At the rev-vdW-DF2 level, Mo_4 on α-cristobalite SiO2(101) with 4.9 Cl/nm² (minimum-energy configuration found, non-reacted with the surface) (remark: the same calculation in r2SCAN+rVV10 missed its lab check; a much lower form may have been missed; rests on an intact structure that is metastable against reacting with the surface; a cluster changed between flat and heaped in this method; the flat form may be barely stable, or a saddle) shows an Eb/n relative to isolated adatoms (positive = attractive) of 3.12 eV, an energy cost of splitting off one atom as an isolated adatom of 5.45 eV, a ΔE per atom relative to bulk metal of 3.40 eV, a per-atom atomisation energy of the adsorbed cluster into gas-phase atoms, leaving the clean slab of 3.35 eV and an energy to split into supported clusters of 2 and 2 atoms of 3.86 eV.
According to transition-state theory on ωB97M-V//r2SCAN+rVV10 with a CCSD(T) cluster correction, the reaction SiH2CH3* → SiH* + CH4(g) (elimination from an adsorbed fragment; the group's CH3 leaves with one of its own H atoms) at the two atoms of one dimer (Ge-SiH2CH3 and Ge-H) on otherwise hydrogen-covered germanium (001)-(2×1) surface (2.56 nm² simulation cell) (remark: not checked against measurements) has a log10 of the rate coefficient in s⁻¹ for crossing the barrier from the path's starting point at 300 °C of -12.2, a log10 of the rate coefficient in s⁻¹ for crossing the barrier from the path's starting point at 400 °C of -8.4 and a log10 of the rate coefficient in s⁻¹ for crossing the barrier from the path's starting point at 500 °C of -5.6.
According to LAK on r2SCAN geometries, an O atom (bonded to 2 In and 1 Ga; 2.61 Å from the defect) at an O vacancy holding two H (charge 0; as two H on metals; the missing O was bonded to 3 In and 1 Ga; nearest metals In at 2.2 Å, In at 2.2 Å, In at 2.2 Å, Ga at 2.3 Å and In at 3.1 Å) in non-crystalline In–Ga–Zn oxide with [In]:[Ga]:[Zn] = 4:1:1 (remark: such values missed their lab check; a learned potential made the glass) has a ¹⁷O quadrupolar coupling constant C_Q of 4.48 MHz.
At the r²SCAN level, W-for-Si substitution at the CSL interface of tetragonal WSi2(110) and TiN(111) (Ti-terminated) (substituting on the most open Si site, one antisite atom per 0.71 nm², matched at 4:9 surface cells, rotated by 0.2°, TiN strained by 1.2% and 0.4%) (remark: not checked against measurements; an idealized interface, with no sites tried inside the TiN) shows a segregation energy E_seg (zero: solute substituting in bulk WSi2, negative: bound) of -2.41 eV.
At the HSE06 level, Er-substituted polar orthorhombic HfO2 with Er on 18.8% of cation sites and 4.69% of the O sites vacant to compensate it (cell and ions relaxed to zero stress, single Hf26Er6O61 SQS cell) (remark: not checked against measurements; the polar phase is strongly distorted; 4f levels left out) shows a computed band gap Eg (counting any defect levels) of 5.5 eV.
At the ωB97M-V//ωB97X-D3(BJ) level, gaseous W(O)Me⁺ (triplet, cation of: methyloxotungsten) (remark: the singlet is spin-contaminated, so the true gap is probably about twice this) shows a triplet-to-singlet electronic energy change of 0.29 eV.
At the r2SCAN on r2SCAN+rVV10 geometries level, an O atom (bonded to Ru, and to 3 Mo of the surface; one of 3 alike) of intact adsorbed RuO4 on O-covered Mo(110) (0.50 ML, threefold sites, 2×1) (coverage 0.89 × 10¹⁴ cm⁻²) (remark: partly dissociated, with a bond stretched by over 18%; at best metastable, as a reacted form is lower; a bond of the surface opens) shows a ground-state q_Bader(O) of -1.09 e, a QTAIM charge of O in the presence of the core hole, including the hole's charge of -0.76 e, a gain in QTAIM electron population of the adsorbate due to the core hole (exaggerates the charge transfer) of 0.75 and a spread of the O 1s initial-state shifts across like atoms (highest minus lowest) of 0.10 eV.
According to optB88-vdW//rev-vdW-DF2, VF4 (P21/c) (remark: has imaginary modes; open d shells are described poorly without a U; only collinear orders in a small cell were searched) has a total magnetic moment per formula unit of 0.00 μ_B and a maximum local magnetic moment of 0.89 μ_B.